Computed values

- V_O–2H complex near the interface of SiO2 on the polar GaN faces, interface 2 between GaN (N face, (000-1)) and amorphous SiO2, 1.4 Å into the SiO2: HSE06 (remark: one site in one model; includes a wider rearrangement of the stack; not checked against measurements) passivation energy referenced to molecular H2 (negative = exothermic, EF at mid-gap of GaN) 0.03 eV
- gallium zinc oxide (amorphous, 1 Ga per 5 Zn), O atom (bonded to 1 Ga and 2 Zn; 3.69 Å from the defect) at interstitial H (charge -1; as a hydroxyl; nearest metals Zn at 2.4 Å, Zn at 2.5 Å, Zn at 2.5 Å, Zn at 2.6 Å and Ga at 2.8 Å): HSE06 on r2SCAN geometries (remark: such values missed their lab check; a learned potential made the glass; metals trap two of the electrons, and in HSE06 such forms are almost never as stable as charge +1; includes a lasting rearrangement of the glass) C_Q (e²qQ/h) of ¹⁷O 5.10 MHz
- Al/Cl co-substituted tetragonal ZrO2 of space group P42/nmc, with Al on 6.25% of cation sites and Cl on 3.12% of anion sites, zero external stress, random alloy modelled by one Zr30Al2O62Cl2 SQS: LDA (remark: not checked against measurements) mean electronic dielectric constant 5.48
- reaction Rh(C2H4)2(acac)* → Rh(C2H4)(acac)* + C2H4* on Rh(111) precovered with 23.5 B per nm², 1.57 nm² cell, acac: acetylacetonate: optB88-vdW//rev-vdW-DF2 (remark: the same calculation in rev-vdW-DF2 missed its lab check on clean surfaces' barriers; the layer has a lower arrangement that the search missed; the surface itself rearranges; the search may have missed a lower arrangement of the layer) transition-state energy relative to the gas-phase reactant -1.73 eV
- beta-Ga2O3, oxygen-site carbon paired with gallium-site magnesium, charge 0, spin 1/2, on the O site with 3 Ga at a mean 1.91 Å and the Ga site with 6 O at a mean 2.00 Å, about C1 symmetry, nucleus: O with 3 Ga at 1.84 to 1.91 Å, 2.94 Å from the atom with the most spin: HSE06 ¹⁷O principal hyperfine coupling constant (smallest in magnitude) -16.6 MHz, intermediate-magnitude principal value of the ¹⁷O hyperfine tensor -16.8 MHz, ¹⁷O A-tensor eigenvalue of largest magnitude -29.5 MHz, core-polarization contribution to the ¹⁷O isotropic hyperfine coupling constant 2.99 MHz
- hexagonal palladium silicide Pd2Si (space group No. 189), cadmium diffusing by the vacancy mechanism, occupying the Pd lattice site, associated with a missing Pd atom: r2SCAN q_Bader(Cd) at the transition state 0.51 e, transition-state cadmium magnetic moment 0 Bohr magnetons, relaxation volume at the saddle point 7.2 Å3, shortest Cd–Pd separation in the transition-state geometry 2.61 Å, shortest Cd–Si separation in the transition-state geometry 2.72 Å
- Pca2_1 HfO2 (001) slab in vacuum (6 cation layers), polar axis c, 1×2 cell, with 2 × (OH⁻ added on the positive face and H⁺ added on the negative face), doped with 2 N for O and 1 O vacancy per 52 Å² cell, dopants in the outermost cation layer at the polarization's positive face: r2SCAN+rVV10 (remark: not checked against measurements; includes a lasting rearrangement of the host; sensitive to the arrangement of H) vacuum-level offset of the doped film minus that of the undoped film (positively polarized surface relative to negatively polarized surface) 0.16 eV
- gas-phase dissociative electron attachment e⁻ + CoCp(vtms) → CoCp⁻ + SiMe3(vinyl), vtms: vinyltrimethylsilane: PBE0-D3(BJ)//ωB97X-D3(BJ) (remark: not checked against measurements; a structure keeps a stray imaginary mode) 0 K thermochemical limit for the reaction 1.23 eV
- wurtzite GaN (space group No. 186), gallium-site scandium paired with a gallium monovacancy, charge -1, spin 1, about Cs symmetry, nucleus: Ga with 4 N at 1.92 to 1.95 Å, 1.92 Å from the atom with the most spin, mean of 2 alike: HSE06 (remark: the isotropic part lacks core polarization) A_iso(⁶⁹Ga) -51.7 MHz, Ga-69 dipolar hyperfine constant A_dip (A∥ = A_iso + 2A_dip) 0.50 MHz
- amorphous In-Ga-Zn oxide (In:Ga:Zn = 10:1:1), O atom (neighbours In at 2.12 Å (which has 6 O), In at 2.15 Å (6 O), In at 2.15 Å (6 O), In at 2.49 Å (6 O)), defect-free, quenched sample 6, 1 eV broadening, energy scale calibrated to ZnO's measured peak: r2SCAN with a full core hole (remark: not checked against measurements; a learned potential made the glass) cross section at the 1st of 2 maxima in the O K-edge NEXAFS spectrum 0.87 Mb, maximum cross-section σ_max of O K-edge absorption peak 2 of 2 0.82 Mb
- zircon-type HfSiO4, hafnium-site yttrium, charge 0, spin 1/2, about C1 symmetry, nucleus: Si with 4 O at 1.61 to 1.66 Å, 2.91 Å from the atom with the most spin: HSE06 (remark: the defect's images may have set the spin's place) Voronoi spin population of the atom -0.004 electrons, atomic s spin population ρs (PAW sphere) -0.001 electrons, atomic p spin population ρp (PAW sphere) -0.003 electrons
- HfO2:Sc (Pca2₁, 6.25% cation-site substitution, 1.56% of O sites vacant for charge balance), (111) thin film, in-plane biaxial strain -2%, one Hf30Sc2O63 quasirandom supercell, homogeneous ferroelectric switching with the path passing through the tetragonal polymorph: HSE06 on r2SCAN+rVV10 geometries (remark: not checked against measurements; the tetragonal structure is no minimum here, so the path may pass by others) ferroelectric switching barrier 45.4 meV per formula unit
- monoclinic ZrO2 (space group P21/c), Y on Zr's site, net spin 2 μB at charge +1 and 1 μB at charge 0, in a metastable form at charge +1: HSE06 (remark: the same atoms are lower as another defect) mass-weighted displacement ΔQ between charge states +1 and 0 2.45 amu^½ Å, maximum ionic displacement between the +1 and 0 charge states 0.15 Å
- orthorhombic titanium silicide TiSi (space group No. 62), unsupported nanowire of diameter 1.36 nm with its axis along [010], made, modeled as a periodic Ti18Si18 cell of 36 atoms: RPBE on rescaled r2SCAN geometries (remark: functionals differ widely on its moments) maximum atomic magnetic moment 0.61 Bohr magnetons, minimum local magnetic moment (negative if antiparallel to the largest) -0.03 Bohr magnetons, summed site magnetic moments Σm_i per 36-atom cell 2.89 Bohr magnetons
- Ga vacancy near the interface of Al2O3 on the Ga-terminated surface of GaAs(001), 3.2 Å into the GaAs from interface 1, the upper cation-terminated (001) face of GaAs against Al2O3, at a site bonded to 4 As, Fermi level at the VBM of GaAs, against α-Ga: HISS (remark: one site in one model; includes a wider rearrangement of the stack; the defect moves or rebonds away from this site; not converged with the cell's size; a hybrid's energy for a metal is a doubtful reference; not checked against measurements) defect formation energy in charge state +3 0.58 eV, defect formation energy in charge state +2 1.06 eV, defect formation energy in charge state +1 1.42 eV
- Ir(CH2CHCH2)(CO)3 + O3 + H2 thermal ALD of Ir on an Ir(211) substrate, reactants dosed in the order listed, doses: 10 Pa for 2 s then 100 Pa for 10 s then 100 Pa for 10 s, with 5 s purges: a mean-field microkinetic model on RPBE//rev-vdW-DF2 (worse than guessing on published processes) (remark: this model missed its lab check; every site acts as a step edge in the model; the precursor already loosens a ligand as it lands; the model has no sink for the precursor's carbon, so any that stays limits growth; etching; that may be false, as this functional puts deposition too far uphill; etching may be this functional's error) net growth per cycle (GPC) of Ir at 100 °C -6.6e+06 atoms/nm², net growth per cycle (GPC) of Ir at 300 °C -5.3e+06 atoms/nm², net growth per cycle (GPC) of Ir at 400 °C -4.9e+06 atoms/nm²
- cubic Zn4SeS3 (space group No. 215), zinc-site cobalt, alloy with ordered site occupancies: r2SCAN with HSE06 band edges (remark: a further charge may be stable; a charge may not be stable; this method missed its lab check) maximum stable charge state, q_max 1 e
- cubic Ta (space group No. 229), random substitution of tantalum by rhenium, N_defects/N_sites = 12.0/100: r2SCAN on PBEsol geometries density of states at the Fermi level 0.97 states/(eV atom)
- gas-phase protolysis NiCp2 + CH3CH2OH → Ni(CH3CH2O)Cp + CpH: transition-state theory with Eckart tunneling on ωB97M-V//ωB97X-D3(BJ) (remark: this method missed its lab check on rates) common logarithm of the limiting high-pressure reaction probability per collision at 100 °C -18.3, common logarithm of the limiting high-pressure reaction probability per collision at 200 °C -15.5, common logarithm of the limiting high-pressure reaction probability per collision at 300 °C -13.6, common logarithm of the limiting high-pressure reaction probability per collision at 400 °C -12.3
- gallium zinc oxide (amorphous, 1 Ga per 1 Zn), Ga atom (bonded to 4 O; 3.76 Å from the defect) at interstitial H (charge -1; as a hydroxyl; nearest metals Zn at 2.5 Å, Ga at 2.6 Å, Ga at 2.6 Å, Zn at 2.7 Å and Zn at 2.9 Å): HSE06 on r2SCAN geometries (remark: such values missed their lab check; a learned potential made the glass; metals trap two of the electrons) ⁷¹Ga quadrupolar coupling constant C_Q -16.8 MHz
- beta-Si3N4 (space group No. 176), silicon-site palladium, charge +1, spin 1/2, about Cs symmetry, nucleus: Si with 4 N at 1.71 to 1.75 Å, 3.13 Å from the atom with the most spin: PBEsol on HSE06 geometries Voronoi spin population of the atom 0.004 electrons
- extra hydrogen atom in an interstitial position near the SiO2/SiC(1-100) boundary (4H polytype), depth of 1.8 Å in amorphous SiO2 from interface 2, 1 O neighbor(s) in charge state +1, 1 C neighbor(s) in charge state -1: TASK (remark: one site in one model; shallow levels aren't counted; the H stays a proton, with its electrons on the stack's own atoms; its depth differs with its charge) trap charge state in equilibrium with EF at Ev of 4H-SiC 1 e, defect charge state with the Fermi level at the conduction band edge of 4H-SiC -1 e
- amorphous phase of In-Ga-Zn-O with 2:3:1 cation stoichiometry, O atom (of a hydroxyl; neighbours Ga at 1.88 Å (which has 4 O), In at 2.22 Å (5 O); H at 0.978 Å; 0.98 Å from the defect) at interstitial H (charge +1; as a hydroxyl; nearest metals Ga at 2.3 Å, Zn at 2.5 Å, In at 2.6 Å, Ga at 3.0 Å and In at 3.2 Å): r2SCAN (remark: such values missed their lab check; a learned potential made the glass) C_Q (e²qQ/h) of ¹⁷O 7.67 MHz, electric field gradient asymmetry parameter 0.59
- indium gallium oxide (amorphous, 2 In per 1 Ga), In atom (bonded to 5 O; 2.67 Å from the defect) at interstitial H (charge +1; as a hydroxyl; nearest metals In at 2.3 Å, In at 2.6 Å, In at 2.7 Å, In at 2.7 Å and Ga at 3.0 Å): r2SCAN (remark: such values missed their lab check, which had only other elements; a learned potential made the glass) C_Q(¹¹⁵In) 188 MHz, electric field gradient asymmetry parameter 0.65